DFT results

tetragonal FeIr2Zn (P4/mmm), In_Zn, 1 out of 8 | GGA-PBEsol | cell parameter a 2.726 Å | lattice parameter c 7.168 Å | mean dopant–neighbour distance over the 12 closest atoms 2.760 Å | relative change in volume per atom 1.627 %
monoclinic BeP2 (C2/c), Li_P (site 4 of 5), 1 out of 32 | HSE06 | cell parameter a 10.03 Å | cell parameter along the b axis 10.04 Å | lattice parameter c 7.924 Å | mean dopant–neighbour distance over the 4 closest atoms 2.415 Å | relative change in volume per atom 0.662 %
tetragonal PdAgSn4 (P4/mmm) | r²SCAN | cell parameter a 4.653 Å | lattice parameter c 6.674 Å
cubic Co7Ga (Fm-3m) | r²SCAN | cell parameter a 7.100 Å
t-LaVO4, Hf_La, 1 out of 8 | r²SCAN | cell parameter a 7.371 Å | lattice parameter c 6.490 Å | mean dopant–neighbour distance over the 8 closest atoms 2.258 Å | relative change in volume per atom -3.360 %
Nb7Ir6 (R-3m) | r²SCAN | cell parameter a 5.275 Å | lattice parameter c 26.65 Å
monoclinic Fe3Pt5 (P2/m) | GGA-PBEsol | cell parameter a 5.386 Å | cell parameter along the b axis 3.819 Å | lattice parameter c 5.398 Å
tetragonal La2IrNi4Sb3 (P-4m2) | r²SCAN | cell parameter a 4.338 Å | lattice parameter c 10.23 Å
monoclinic AlNbO4, Au_Al, 1 out of 6 | HSE06 | cell parameter a 12.47 Å | cell parameter along the b axis 3.763 Å | lattice parameter c 6.516 Å | mean dopant–neighbour distance over the 6 closest atoms 2.133 Å | relative change in volume per atom 3.557 %
LaPd6Si4 (P-6m2), Bi substituting for Si (9-fold site), 1 in 12 | r²SCAN | cell parameter a 7.146 Å | lattice parameter c 4.056 Å | mean dopant–neighbour distance over the 9 closest atoms 2.754 Å | relative change in volume per atom 3.474 %
Cu3Zn (P63/mmc), Ni substituting for Zn, 1 in 6 | r²SCAN | cell parameter a 5.110 Å | lattice parameter c 4.175 Å | mean dopant–neighbour distance over the 12 closest atoms 2.536 Å | relative change in volume per atom -1.121 %
CoNi7 (P-6m2) | r²SCAN | cell parameter a 4.917 Å | lattice parameter c 4.033 Å